Simulation summary

CrMoF6 in R-3, (10-14) surface, ending in F over F and CrMoF2 / r2SCAN+U / filled surface states above valence top: 1.34 eV / empty surface states below conduction bottom: 0.73 eV / tensile surface stress averaged over directions: -0.3 N/m
PbZr$_{3}$O$_{7}$(100) surface in P2$_{1}$/m, terminated by O over ZrO / DFT-r2SCAN / filled surface states above valence top: 0.22 eV / tensile surface stress averaged over directions: 2.0 N/m
Ag$_{3}$Rh(PO$_{4}$)$_{2}$(001) surface in C2/m, terminated by half a layer of Ag over O / DFT-r2SCAN / filled surface states above valence top: 0.13 eV / tensile surface stress averaged over directions: 0.9 N/m
Zn$_{2}$AlO$_{2}$N(100) surface in Cmc2$_{1}$, terminated by ZnO over AlN / DFT-r2SCAN / filled surface states above valence top: 0.11 eV / tensile surface stress averaged over directions: -0.9 N/m
Rb$_{3}$BAs$_{2}$(110) surface in C2/c, terminated by RbAs over Rb / r2SCAN+rVV10 / filled surface states above valence top: 0.17 eV / tensile surface stress averaged over directions: 0.1 N/m
BaMg2(PO4)2 in R-3, (01-15) surface, ending in O over O / DFT-r2SCAN / filled surface states above valence top: 0.85 eV / empty surface states below conduction bottom: 0.58 eV / tensile surface stress averaged over directions: 0.5 N/m
CsBC$_{3}$BrF$_{9}$(210) surface in P2$_{1}$3, terminated by F (out of CsBF$_{2}$) over F (out of CF$_{4}$), CF (out of C$_{2}$F), F (out of 4 F), F, C, F (out of BF), B (out of BF), CsBr$_{2}$F$_{2}$, F, CF, 3 F (out of 4 F), C (out of C$_{2}$F), CF$_{3}$ (out of CF$_{4}$), CsBF$_{2}$, C$_{2}$F$_{2}$, CsBF (out of CsBF$_{2}$) and CF$_{4}$ / DFT-r2SCAN / filled surface states above valence top: 0.57 eV / empty surface states below conduction bottom: 0.16 eV / tensile surface stress averaged over directions: 0.0 N/m
inverse spinel magnesium ferrite(001) surface in Imma, terminated by half a layer of Fe$_{2}$O$_{4}$ over Fe / r2SCAN+U / filled surface states above valence top: 0.67 eV / tensile surface stress averaged over directions: 0.1 N/m
K2Ca(SO4)2·H2O in P21/m, (001) surface, ending in O over O and S / DFT-r2SCAN / filled surface states above valence top: 0.36 eV / empty surface states below conduction bottom: 0.26 eV / tensile surface stress averaged over directions: 0.1 N/m
C$_{12}$H$_{12}$Cl$_{4}$Cu$_{2}$N$_{6}$(11$\bar{1}$) surface in C2/c, terminated by H (out of 3 H) over 2 H (out of 3 H) and 2 H / r2SCAN+rVV10 / filled surface states above valence top: 0.17 eV / tensile surface stress averaged over directions: 0.0 N/m
stronadelphite (strontium fluoroapatite), (10$\bar{1}$1) face, terminated by half a layer of O over Sr, half a layer of O and O / DFT-r2SCAN / filled surface states above valence top: 0.27 eV / empty surface states below conduction bottom: 1.20 eV / tensile surface stress averaged over directions: 0.0 N/m
LaCrOS2 in Pnma, (100) surface, ending in S over Cr / DFT-r2SCAN / filled surface states above valence top: 0.14 eV / empty surface states below conduction bottom: 0.22 eV / tensile surface stress averaged over directions: 1.8 N/m
mullite-type Al$_{8}$O$_{5}$(BO$_{4}$)(BO$_{3}$)$_{3}$(101) surface, terminated by 2 O over O, half a layer of Al$_{2}$O$_{2}$B$_{4}$, Al and 2 O / DFT-r2SCAN / filled surface states above valence top: 1.52 eV / empty surface states below conduction bottom: 0.71 eV / tensile surface stress averaged over directions: 0.6 N/m
Sr$_{4}$AlNbO$_{8}$(102) surface in P2$_{1}$/c, terminated by O over Nb / DFT-r2SCAN / filled surface states above valence top: 0.31 eV / tensile surface stress averaged over directions: 0.9 N/m
dolomite (calcium magnesium dicarbonate), (0001) face, terminated by half a layer of Ca over CO$_{3}$ / DFT-r2SCAN / filled surface states above valence top: 0.56 eV / tensile surface stress averaged over directions: 0.0 N/m
MgVO$_{3}$(010) surface in Cmcm, terminated by O over MgV / r2SCAN+U / filled surface states above valence top: 0.40 eV / tensile surface stress averaged over directions: -1.1 N/m